First-principles data

When MoOI on Mo(110) is calculated with detailed balance with unit sticking on optB88-vdW//rev-vdW-DF2 (remark: the same calculation in rev-vdW-DF2 missed its lab check on binding energies), the log10(k_des/s⁻¹) at 200 °C is -48.8, the log10(k_des/s⁻¹) at 300 °C is -37.0 and the log10(k_des/s⁻¹) at 400 °C is -28.8.
We ran detailed balance with unit sticking on rev-vdW-DF2 on BH2N(C(CH3)(NCH3))(CH3) on a (0001)-oriented Ru surface (remark: this method missed its lab check on binding energies) and found that its log10(k_des/s⁻¹) at 200 °C is -16.3, its log10(k_des/s⁻¹) at 300 °C is -9.8 and its log10(k_des/s⁻¹) at 400 °C is -5.3.
We ran detailed balance with unit sticking on RPBE//rev-vdW-DF2 on atomic F adsorbed on Rh(211) (remark: the same calculation in rev-vdW-DF2 missed its lab check on binding energies) and found that its log10(k_des/s⁻¹) at 200 °C is -26.1, its log10(k_des/s⁻¹) at 300 °C is -19.1 and its log10(k_des/s⁻¹) at 400 °C is -14.1.
When CH3Cl on tetragonal MoSi2(112) with Si termination is calculated with detailed balance with unit sticking on r2SCAN+rVV10//rev-vdW-DF2 (remark: the same calculation in rev-vdW-DF2 missed its lab check on binding energies), the log10(k_des/s⁻¹) at 200 °C is 10.7, the log10(k_des/s⁻¹) at 300 °C is 11.2 and the log10(k_des/s⁻¹) at 400 °C is 11.6.